Computed values

Task: estimate the r2SCAN+rVV10 result for triclinic HgC2O2F3 (P-1).
Answer: ΔHf -1.3 eV atom⁻¹

Q: What does r2SCAN meta-GGA give for CaTa2O6 (P-31m)?
A: The ΔHf is -3.2 eV atom⁻¹.

Q: What does r2SCAN+rVV10 give for Pb2GeCl6 (P212121)?
A: The ΔHf is -1.3 eV atom⁻¹.

Q: What does r2SCAN meta-GGA give for orthorhombic RuP3 (Pnma)?
A: The ΔHf is -0.5 eV atom⁻¹.

Q: What does DFT (PBEsol) give for rhombohedral ordered Ba0.5Sr1.5Pt (R3m)?
A: The ΔHf is -0.6 eV atom⁻¹.

Task: estimate the r2SCAN+rVV10 result for SbSeBr (Pnma).
Answer: ΔHf -0.5 eV atom⁻¹

Task: estimate the r2SCAN meta-GGA result for YAu2Zn (Fm-3m).
Answer: ΔHf -0.7 eV atom⁻¹

Task: estimate the r2SCAN meta-GGA result for rhombohedral Li5Mg2N3 (R-3m).
Answer: ΔHf -0.6 eV atom⁻¹